[optB88-vdW//rev-vdW-DF2] AlFI2 adsorbed on Al-terminated γ-TiAl(110) (remark: the same calculation in rev-vdW-DF2 missed its lab check; some starts fell apart, so it may be short-lived): chemisorption or physisorption energy (negative if bound) = -2.35 eV, formation energy w.r.t. Al(s) + HF(g) + HI(g) + H2(g) = -5.66 eV
[PBEsol ΔSCF on r2SCAN geometries] tetragonal ZrSiO4 (I41/amd), vacant oxygen site paired with a vacant oxygen site, charge 0, atom: Si with 2 O at 1.69 Å, 1.5 Å from the defect (remark: such values missed their lab check; the frozen core may make Si's shifts 10 to 20% too large): Si 2p core-level shift (CLS) referenced to the ideal bulk crystal = -1.59 eV
[transition-state theory on r2SCAN+rVV10] α-cristobalite SiO2(101) with a surface OCH3 density of 4.9 nm⁻², (dimethylamino)trimethylsilane adsorbed, 1.63 nm² cell, gas at 10 Pa (remark: not checked against measurements; a lower, reacted state exists): base-10 logarithm of the equilibrium fractional coverage of the intact adsorbate at 250 °C, without reactions = -9.7
[PBEsol] 5-atom Ti nucleus on a Cu(111) substrate, lowest form found, unreacted with the surface (remark: the same calculation in r2SCAN+rVV10 missed its lab check): energy gain per atom on clustering of isolated adatoms (positive if clustering is favorable) = 0.95 eV, energy to remove one atom from the cluster as an isolated adatom = 1.17 eV, E/atom above the bulk metal = 1.04 eV, binding energy per atom relative to free atoms (positive = bound) = 4.79 eV, E_frag (3 + 2 atoms, fragments adsorbed) = 1.34 eV
[r2SCAN ΔSCF on r2SCAN+rVV10 geometries] O-covered Ir(111) (0.25 ML, fcc sites, 2×2), Cl atom (bonded to Ir of the surface) of adsorbed atomic Cl, coverage 0.98 per nm²: BE(Cl 2p3/2) relative to the Fermi edge with single-line experimental calibration = 196.82 eV
[r2SCAN-D4//ωB97X-D3(BJ)] gas-phase dissociative ionization e⁻ + Rh(CO)(CNMe) → Rh(CO) + CNMe⁺ + 2 e⁻, CNMe: methyl isocyanide (remark: not checked against measurements): thermochemical threshold Eth(0 K) = 13.04 eV
[PBEsol] monoclinic P21/c HfO2 with 12.5% of the cation sites substituted by P and 3.12% left vacant for charge compensation, stress-free, one quasi-random Hf27P4O64 cell (remark: not checked against measurements): shortest pseudocubic lattice parameter = 5.110 Å, pseudocubic lattice parameter bpc, with apc ≤ bpc ≤ cpc = 5.129 Å, max(apc, bpc, cpc) = 5.300 Å
[transition-state theory on rev-vdW-DF2//r2SCAN+rVV10] otherwise H-covered Si(111), reaction SiH3CH3(g) → SiH3* + CH3* (dissociative adsorption) at two neighbouring top atoms (bare Si and bare Si), 1.15 nm² cell (remark: r2SCAN+rVV10 missed its lab check on barriers): decadic logarithm of the rate per available site in 1/s, from the gas phase over the barrier, at 1 Torr and 400 °C = -2.3, decadic logarithm of the rate per available site in 1/s, from the gas phase over the barrier, at 1 Torr and 600 °C = -1.3, decadic logarithm of the rate per available site in 1/s, from the gas phase over the barrier, at 1 Torr and 800 °C = -0.6, decadic logarithm of the rate per available site in 1/s, from the gas phase over the barrier, at 1 Torr and 1000 °C = -0.1, log10(k/s⁻¹) from the adsorbed state at 400 °C = 4.2, log10(k/s⁻¹) from the adsorbed state at 600 °C = 5.9